First-principles data

We ran r2SCAN+rVV10 on Tl5AtCl4 in C2/m, No. 12 and found that its hole effective mass along b is 0.49 m₀, its m_h* along [10−1] is 0.57 m₀ and its hole effective mass at 16° from [101] is 0.76 m₀. We ran r2SCAN+rVV10 on FrMg4P3 in P4/mmm, No. 123 and found that its V_zz(Fr) is -4.43 ×10²¹ V/m², its (V_xx − V_yy)/V_zz at the Fr site is 0.00, its V_zz(Mg) is -2.37 ×10²¹ V/m², its (V_xx − V_yy)/V_zz at the Mg site is 0.22, its absolute value of eQV_zz/h at the magnesium nucleus is 11.4 MHz and its highest Mg NQR frequency is 3.39 MHz. We ran r2SCAN meta-GGA on NiInSe2 in Cc, No. 9 and found that its second-order elastic constant C46 is -1.2 GPa. When Hf2TiInN in P4/mmm, No. 123 is calculated with r2SCAN meta-GGA, the g(E_F) is 0.32 per eV per atom. When La2IrAu3Ga4 in P-4m2 is calculated with r2SCAN meta-GGA, the ε_2^inter(0.5 eV) is 91, the ε_2^inter(0.75 eV) is 61, the ε_2^inter(1 eV) is 35, the ε_2^inter(1.25 eV) is 25, the ε_2^inter(1.5 eV) is 19 and the ε_2^inter(2 eV) is 18. We ran r2SCAN+rVV10 on Rb2Au2PaTe4 in C2/m and found that its conduction-band effective mass is 20.00 m₀. When BaAcSbTe in R3m, No. 160 is calculated with r2SCAN+rVV10, the distance to the convex hull is 59 meV per atom, the cohesive energy of the solid is 4.59 eV atom⁻¹, the density ρ is 6.20 g/cm³ and the formation energy with SOC is -1.745 eV atom⁻¹. We ran r2SCAN meta-GGA on Pd2Ag4Au3 in C2/m, No. 12 and found that its second-order elastic constant C44 is 54.6 GPa, its second-order elastic constant C55 is 32.4 GPa, its second-order elastic constant C66 is 49.6 GPa, its second-order elastic constant C15 is 13.0 GPa, its second-order elastic constant C25 is 4.2 GPa and its second-order elastic constant C35 is -16.2 GPa. We ran r2SCAN+rVV10 on AlAs3S5Cl4 in P2_1/m, No. 11 and found that its S–S nearest-neighbor distance is 2.00 Å, its closest Al–Cl contact distance is 2.13 Å and its closest As–S contact distance is 2.24 Å. When Ba3Zn8 in Immm, No. 71 is calculated with r2SCAN meta-GGA, the width of the hyperbolic region is 0.00 eV and the average interband contribution to Im(ε) in the 800–2500 nm range is 43. We ran r2SCAN+rVV10 on Ba2Sb4SiS10 in P4_2/mbc, No. 135 and found that its average Bader volume of Ba is 26.3 Å3, its average Bader volume of Sb is 22.3 Å3, its average Bader volume of Si is 5.5 Å3 and its average Bader volume of S is 28.8 Å3. When BiPdSnO6 in P-31c is calculated with r2SCAN meta-GGA, the closest Pd–O contact distance is 1.99 Å, the closest Sn–O contact distance is 2.06 Å and the closest Bi–O contact distance is 2.26 Å. We ran r2SCAN meta-GGA on Sc6IrAg5 in Cmmm, No. 65 and found that its L* is 69, its color coordinate a* is 10, its CIE 1976 b* coordinate is 9 and its chroma C* is 13. We ran r2SCAN+rVV10 on CsCaInCl6 in P312, No. 149 and found that its V_zz(Cl) is 10.4 ×10²¹ V/m², its (V_xx − V_yy)/V_zz at the Cl site is 0.38, its absolute value of eQV_zz/h at the chlorine nucleus is 20.6 MHz and its highest Cl NQR frequency is 10.6 MHz. When KThBr5 in Cmcm, No. 63 is calculated with r2SCAN+rVV10, the E_form is -1.93 eV atom⁻¹. We ran r2SCAN meta-GGA on SnP4 in P21/c and found that its ε_2^inter(3 eV) is 16 and its ε_2^inter(5 eV) is 11. When CsCl-type TmMg is calculated with r2SCAN meta-GGA (remark: metallic, and in good metals electrons carry most of the heat), the Pugh's ratio B/G is 1.69, the speed of sound (longitudinal) is 3.70 km/s, the transverse acoustic velocity is 2.13 km/s, the average sound velocity is 2.37 km/s, the Debye temp. is 237 K and the minimum lattice thermal conductivity κ_min is 0.50 W/m-K. When VMo4Cr in P4/mmm is calculated with r2SCAN meta-GGA, the 3d-projected local density of states at the Fermi level per eV per vanadium atom is 0.49, the 4d-projected local density of states at the Fermi level per eV per molybdenum atom is 0.41 and the 3d-projected local density of states at the Fermi level per eV per chromium atom is 0.77. We ran r2SCAN+rVV10 shifted to the HSE06 gap on GaSnON in Pca2_1, No. 29 and found that its real part of the refractive index for E ∥ a at 589 nm is 2.49, its refractive index n along [010] at λ = 589 nm is 2.48 and its n (E ∥ c, λ = 589 nm) is 2.49. When Y3WO6(BO3) in P6_3, No. 173 is calculated with r2SCAN meta-GGA, the bulk modulus of elasticity is 124 GPa. When CoFe3Cr2(PO4)6 in R3, No. 146 is calculated with HSE06 hybrid DFT, the computed energy band gap is 3.00 eV. When Ag6GeO4(SO4) in I41/amd is calculated with r2SCAN meta-GGA, the V_zz(Ge) is 0.74 ×10²¹ V/m², the (V_xx − V_yy)/V_zz at the Ge site is 0.00, the absolute value of eQV_zz/h at the germanium nucleus is 3.48 MHz, the highest Ge NQR frequency is 0.581 MHz, the V_zz(S) is 0.17 ×10²¹ V/m² and the (V_xx − V_yy)/V_zz at the S site is 0.00. When WMoTe3Se in P-6m2 is calculated with r2SCAN+rVV10, the valence-band separation E_v1 − E_v2 is 0.03 eV. We ran r2SCAN meta-GGA on MgPtAl3 in P2_1/m, No. 11 and found that its plasma energy ħω_p is 5.39 eV, its root-mean-square Fermi velocity is 7.31 ×10⁵ m/s, its ρ_0 × λ is 13.3 ×10⁻¹⁶ Ω m², its plasma frequency along the direction where it is lowest is 4.54 eV, its maximum Drude plasma frequency is 6.29 eV and its figure of merit ρλ along the optimal transport axis is 10.1 ×10⁻¹⁶ Ω m². We ran r2SCAN meta-GGA on Y2IrZn in P2_1/m, No. 11 and found that its number of 4d electrons per yttrium atom in filled states is 2.2, its E_F-referenced center of mass of the occupied Y 4d partial DOS is -2.13 eV, its number of 5d electrons per iridium atom in filled states is 8.2, its E_F-referenced center of mass of the occupied Ir 5d partial DOS is -2.55 eV, its number of 3d electrons per zinc atom in filled states is 9.9 and its E_F-referenced center of mass of the occupied Zn 3d partial DOS is -7.51 eV. When SrAg4Sb2 in R-3m, No. 166 is calculated with HSE06 hybrid DFT, the computed energy band gap is 0.00 eV. We ran r2SCAN shifted to the HSE06 gap + spin-orbit coupling on Sr2CaPbBr8 in P2/m, No. 10 and found that its n (λ = 589 nm, E at 43° to a) is 1.89, its n(589 nm) at 43° from c is 1.92 and its refractive index n along [010] at λ = 589 nm is 1.96. When zirconium monotelluride in P4/nmm, No. 129 is calculated with r2SCAN+rVV10, the worst-axis ρ_0λ is 89.3 ×10⁻¹⁶ Ω m². When Sc3IrCu in Cmcm is calculated with r2SCAN meta-GGA, the number of 3d electrons per scandium atom in filled states is 1.9, the E_F-referenced center of mass of the occupied Sc 3d partial DOS is -2.03 eV, the number of 5d electrons per iridium atom in filled states is 8.1, the E_F-referenced center of mass of the occupied Ir 5d partial DOS is -3.11 eV, the number of 3d electrons per copper atom in filled states is 9.7 and the E_F-referenced center of mass of the occupied Cu 3d partial DOS is -3.35 eV. We ran r2SCAN meta-GGA on La4RhPtAu2 in P2/m and found that its V_zz(Rh) is -2.30 ×10²¹ V/m² and its (V_xx − V_yy)/V_zz at the Rh site is 0.16. We ran r2SCAN+U on CuAs2O6 in P4_2/mnm, No. 136 and found that its E_form is -1.17 eV atom⁻¹. We ran r2SCAN meta-GGA on Zn3Ga2Al3 in Cmcm, No. 63 and found that its optical absorption per unit volume of a small spherical particle in water between 400 and 700 nm is 4.5 μm²/μm³ and its optical absorption per unit volume of a small spherical particle in water between 700 and 1350 nm is 1.5 μm²/μm³.